Within an independent-particle absorption spectrum (r2SCAN+rVV10, shifted to HSE06's gap), Ca2HgAs2 in Cmc21 is found to have a photon energy at α = 1 × 10⁴ cm⁻¹ of 1.16 eV, an independent-particle electronic dielectric constant of 11.01, a variation of the optical absorption onset with polarisation of 0.21 eV and a theoretical absorption onset relative to the band gap of 0.23 eV.
NaCl-type SrTe was studied in r2SCAN, averaged at 300 K, where its average hole effective mass equals 0.68 m₀.
Within r2SCAN, for the best-conducting or the mean polarisation, HgNb<sub>3</sub>S<sub>6</sub> in P-6m2 (wavelength: 555, thickness: 200) (remark: above a zero of ε1 at 1.48 eV that is too damped to count) is found to have an energy of the first plasmon for the polarisation of highest conductivity or averaged over polarisations of 20.49 eV.
Within r2SCAN+rVV10, PdHfTe<sub>2</sub> in P3m1 is found to have an average volume per atom of 27.7 A^3/atom.
Within anisotropic Eliashberg theory in r2SCAN, LaPt in Cmcm is found to have a superconducting transition temperature from anisotropic Eliashberg theory with the r2SCAN functional of 0.4 K.
Li4Ba in I4/mmm (element: Ba) was studied in PBEsol, harmonic, where its PBEsol frequency of the lowest zone-center optical mode (imaginary given as negative) equals 101 1/cm, its GGA-PBEsol frequency of the top Gamma-point phonon excluding the LO shift equals 291 1/cm, its min ω<sub>ph</sub>(q) over cell-doubling q (PBEsol, < 0 if imaginary) equals -43 1/cm, its GGA-PBEsol frequency of the leading phonon instability (negative, 0 if absent) equals -43 1/cm and its PBEsol highest phonon frequency ω<sub>max</sub> equals 299 1/cm.
Within r2SCAN+rVV10, K<sub>2</sub>TeI<sub>2</sub>Br<sub>4</sub> in I4/m is found to have an average volume per atom of 35.5 A^3/atom.
Within r²SCAN, Mn<sub>3</sub>NiH in P-4m2 is found to have a ρ<sub>calc</sub> of 6.87 g/cc, an energy relative to competing phases of 70 meV per atom, a cohesion energy of 3.40 eV atom⁻¹ and a total DOS at the Fermi energy of 0.56 per eV per atom.
Cs<sub>3</sub>Ge<sub>3</sub>BrCl<sub>8</sub> in Amm2 was studied in HSE06, where its theoretical min. direct gap equals 1.79 eV.
Within r²SCAN, delafossite PdRhO<sub>2</sub> is found to have a net magnetization of 0.00 Bohr magnetons per atom.
Within DD-r2SCANH with spin-orbit coupling, BaCu<sub>2</sub>SnS<sub>4</sub> in P3<sub>1</sub>21 is found to have a difference between the lowest direct and fundamental band gaps (E<sub>dir</sub> − E<sub>g</sub>) in DD-r2SCANH of 0.01 eV.
Cu2GeTe2 in P-3m1 was studied in r²SCAN, where its heat of formation equals 0.04 eV atom⁻¹.